Simulation summary

OZn, substitutional phosphorus on the oxygen site, total spin moment of 0 μB in the +3 charge state and 1 μB in the +2 charge state, with a metastable structure in the +3 charge state | DD-r²SCAN + one-dimensional multiphonon theory with HSE06 coupling (remark: the same atoms are lower as another defect; a lower electronic state was found; it has rearranged away from the named sites; one charge is never the lowest (negative U); one vibration describes it poorly; from an extrapolated curve; other routes probably dominate; such values missed their lab check badly, and real capture can be far faster) | direct multiphonon capture cross-section at 300 K (electron capture at charge +3) 7.4e-20 cm²
MgO, interstitial hydrogen atom adjacent to substitutional scandium on the magnesium site, charge +1, spin 1/2, about C3v symmetry, nucleus: Sc with 1 H at 1.93 Å and 6 O at 2.11 to 2.13 Å, part of the defect, 1.93 Å from the atom with the most spin | DD-PBE0 on HSE06 geometries (remark: transition-metal guests' couplings missed their lab check; this charge is never the stable one) | isotropic ⁴⁵Sc hyperfine coupling a -10.8 MHz | axial ⁴⁵Sc hyperfine coupling b (A∥ = a + 2b) 7.61 MHz
amorphous gallium zinc oxide with an atomic Ga:Zn ratio of 2:1, O atom (neighbours Ga at 1.84 Å (which has 4 O), Ga at 1.87 Å (4 O), Zn at 1.93 Å (4 O)), sample 5, generated by quenching, no defect introduced, smeared by 1 eV, energy axis anchored to the peak position measured for ZnO | LAK with a full core hole on r²SCAN geometries (remark: such values missed their lab check; a learned potential made the glass) | onset of the O K-edge absorption (where the cross-section reaches 0.25 Mb) 532.53 eV | centroid of the O K-edge absorption (over 528 to 548 eV) 538.80 eV | peak energy of the O K-edge absorption (1st of 2 peaks) 534.0 eV | peak energy of the O K-edge absorption (2nd of 2 peaks) 537.9 eV
Al2O3 on the In-terminated (001) face of InP, P atom (bonded to 1 P at 2.36 Å and 3 In at 2.46 to 2.57 Å; bonded to the added P; 2.2 Å into the InP from the interface) at P on In's site (charge 0; 0.4 Å into the InP from the interface) in a stack | r²SCAN ΔSCF on HSE06 geometries (remark: atoms' shifts narrowly missed their lab check; one small model of the interface; this charge may be bound only by the small cell) | core-level P 2p binding-energy shift (relative to the mean line inside the InP without the defect) -0.01 eV
GaN, missing gallium atom adjacent to substitutional magnesium on the gallium site, spin-polarized, total moment 1 μB at charge state +1 and 0 μB at charge state 0 | r2SCAN (remark: the spin is unsure) | mass-weighted displacement ΔQ between the charge states (+1/0) 1.54 amu^½ Å | largest displacement of an atom between the charge states (+1/0) 0.11 Å
reactant complex (RC) for WCl5 + SiH3OH → W(OSiH3)Cl4 + HCl in the gas phase, doublet; second reactant: a molecular model of a lone silanol, in its smallest model; surface modeled: silica | ωB97X-D3(BJ) | entropy at 298 K and 1 bar relative to the separated reactants -159.7 J/(mol K) | total Hirshfeld charge on the first reactant's atoms -0.19 e | net spin population on the first reactant's atoms 0.98
beta-N4Si3, substitutional magnesium on the silicon site adjacent to substitutional boron on the silicon site, most stable configuration of each charge state | HSE06 (remark: its two charges lie on unlike sites or axes; not checked against measurements) | transition level above valence band (0/-2) 1.07 eV | pressure coefficient of the transition level's height above the valence band (0/-2) -5 meV/GPa | pressure coefficient of the transition level's depth below the conduction band (0/-2) 19 meV/GPa
In-Ga-Zn oxide (amorphous, 2:3:1 metal atomic ratio), Ga atom (bonded to 5 O at 1.86 to 2.03 Å), pristine, quenched model 3 | r2SCAN (remark: such values missed their lab check; a learned potential made the glass) | quadrupole coupling C_Q of ⁷¹Ga -11.5 MHz | field-gradient asymmetry η 0.85
AlMo3 (Pm-3n, cubic), freestanding (110) thin film (t = 0.61 nm), [001] transport at 300 K, 7 atomic layers, two Mo-terminated surfaces with an as-cut outer Mo–Al interlayer distance of 0.87 Å | RPBE on rescaled r²SCAN geometries (remark: not checked against measurements; functionals differ widely on its moments) | ballistic conductance per width 7.86 G₀/nm | ballistic conductance per cross-sectional area 0.986 ×10¹⁵ S/m² | ratio to the bulk's ballistic conductance per area 1.75 | ratio to the bulk's conductivity (at the same constant relaxation time) 1.30 | share of the ballistic conductance in the majority spin channel 53 %
amorphous indium zinc oxide with an atomic In:Zn ratio of 1:5, O atom (bonded to 4 Zn; 3.55 Å from the defect) at interstitial H (charge +1; as a hydroxyl; nearest metals Zn at 2.3 Å, Zn at 2.4 Å, Zn at 2.5 Å, Zn at 2.6 Å and Zn at 3.1 Å) | LAK on r²SCAN geometries (remark: such values missed their lab check; a learned potential made the glass) | quadrupole coupling C_Q of ¹⁷O -1.13 MHz
gas-phase reaction of Pt(CH3)2(CO) with GeH4 giving the oxidative-addition product PtH(GeH3)(CH3)2(CO) | PW6B95-D3(BJ)//ωB97X-D3(BJ) (remark: the same calculation in ωB97M-V missed its lab check on transition metals' reaction enthalpies; a species has a lower, rearranged form; the bond is only partly broken in the product) | reaction enthalpy at 298 K -66.3 kJ/mol
Si2Zr (Cmcm, orthorhombic), substitutional potassium on the silicon site, lowest of the nonequivalent sites, elemental-reference or zero-vacancy-energy bounds for the rich limits, equilibrium with other compounds disregarded | r2SCAN (remark: not checked against measurements) | solution energy (Zr-rich, K from bulk K) 3.29 eV | solution energy (Si-rich, K from bulk K) 4.08 eV
wurtzite Zn0.67Mg0.33O:Sc with 8.33% cation-site substitution and 4.17% of cation sites vacant for charge compensation, σ = 0, monodomain, single SQS configuration, Zn26Mg16Sc4O48 | LDA (remark: the same calculation in r2SCAN+rVV10 missed its lab check; uncertain, as one strain is very soft) | piezoelectric constant d31 -28.4 pm/V | piezoelectric constant d15 -8.4 pm/V
cubic SrTiO3 (Pm-3m), interstitial Pt | r²SCAN with HSE06 band edges + a polaron self-interaction correction (remark: a lower state may be missing; spin-orbit coupling matters here, and is left out; less sure for a partly filled d or f shell; the host's gap is unsure) | transition level above valence band (+2/+1) 3.16 eV | transition level below conduction band (+2/+1) 0.17 eV
a single Co adatom on Ru(0001) with Zn in a quarter of its top layer | PBEsol (remark: not checked against measurements; the added element's arrangement is assumed) | hopping diffusion barrier in the easiest direction 0.940 eV
R3m InGaZnO4 with 11.1% of the Ga atoms replaced by V (1.4×10²¹ cm⁻³), crystalline, separate Ga and Zn layers, periodic dopants (q = 0, site sym. m), undoped r2SCAN cell, w/o SOC | HSE06 on r²SCAN geometries (remark: not checked against measurements; another form is close in energy, and other methods may prefer it) | computed mean energy of the majority-spin V d level in the gap (above the valence band edge) 1.51 eV | computed bottom of the majority-spin V d level in the gap (above the valence band edge) 1.48 eV | computed top of the majority-spin V d level in the gap (above the valence band edge) 1.53 eV | filling of the majority-spin V d level in the gap 100 % | share on V of the majority-spin V d level in the gap 76 %